Simulation summary

Q: What does HSE06 hybrid DFT give for cubic Sc2RuCu (space group Fm-3m)?
A: The volume is 17 Å³ per atom.

Task: estimate the LAK result for orthorhombic PtSnO (space group Pca2_1) (remark: doubtful: it includes the strain energy of another functional's geometry).
Answer: formation energy -0.8 eV per atom

Task: estimate the r2SCAN+SOC result for WB2 (space group R-3m).
Answer: density of states within about 0.4 eV of the Fermi level 0.146 states/eV per atom

Task: estimate the r2SCAN meta-GGA result for V4MoWMnFe (space group Pm) (2 + 2 superlattice) (remark: doubtful: the cells may be in different spin or electronic states, so their differences needn't come from the stated change).
Answer: density of states within about 0.4 eV of the Fermi level 0.654 states/eV per atom